Calculated properties

Formula  Space group  System  Theory  Work function [eV]  expt.
Ca2Ni3Si5 (010) surface  Ibam  no spin  r2SCAN  4.04  -
SrPdCd2 (112) surface  Cmcm  -  r2SCAN  3.18  -
Zr5CuBi3 (10-10) surface  P63/mcm  -  r2SCAN  4.01  -
CaAl5  P6/mmm  (10-11) surface  r2SCAN+rVV10  4.17  -
VCrC2  P4/mmm  (210) surface  PBEsol  4.59  -
Ti2Cr2C3  C2/m  (201) surface  r2SCAN  4.11  -
Sr5Si3 (102) surface  I4/mcm  -  r2SCAN  2.67  -
Ti3NiZn2 (11-21) surface  P-3m1  -  r2SCAN+rVV10  3.89  -
hcp Hf (11-23) surface  P63/mmc  -  r2SCAN  3.35  Hf (hcp, P63/mmc): work function = 3.9 eV (photoemission)
TiSBr (001) surface  Pmmn  -  r2SCAN+rVV10  5.34  -
TiFe2Co5 (201) surface  Pbam  -  r2SCAN  4.52  -
MgNi2 (331) surface  Fd-3m  -  r2SCAN+rVV10  3.98  -
Zr2ZnGa2 (310) surface  P4/mbm  -  r2SCAN  4.17  -
Zr2Ni3Si (10-11) surface  P63/mmc  no spin  PBEsol  3.71  -
Sc5Te3 (10-10) surface  P63/mcm  -  r2SCAN+rVV10  3.53  -
Sc2Pt9Sb (112) surface  P4/mmm  -  r2SCAN+rVV10  4.91  -
Mg5Ag3 (321) surface  I4/mcm  -  r2SCAN  3.84  -
CeFe2Si2 (103) surface  I4/mmm  -  r2SCAN  3.65  -
Ru2IrB2 (100) surface  P4/mbm  -  r2SCAN  5.02  -
La2Ni2In (041) surface  Pbam  no spin  r2SCAN  2.98  -
Lu2Pt (011) surface  Pnma  -  r2SCAN  2.99  -
Sc5Sn (041) surface  Cmcm  -  r2SCAN  3.43  -
La5As4Se  Immm  (011) surface  r2SCAN+rVV10  3.09  -
La3MgN (210) surface  Pm-3m  -  PBEsol  2.65  -